Simulation summary

MgZnHfO₄ in Cm, No. 8 / DFT-r2SCAN / electron effective mass 0.42 m_e
Li₃TaS₄ in P4̄3m, No. 215 / DFT-r2SCAN / theoretical band gap 3.6 eV